## methylated amorphous SiO2 (a model of SiOCH), with 2.8 Si-CH3 and 1.4 OH per nm², dicobalt hexacarbonyl tert-butylacetylene adsorbed on a full inhibitor layer of (dimethylamino)trimethylsilane (bound by SiMe3(NMe2) + H* → SiC3H9* + C2H7N; 0.7 per nm²), 1.45 nm² cell
r2SCAN+rVV10 results
remark: one patch of a glass that a learned potential made; the slab may have a lower form
shortest distance from the molecule's O to the surface's Si: 3.18 Å
Co height of the precursor above the pristine layer's top heavy atom: -0.2 Å
Q_Bader(adsorbate): -0.03 e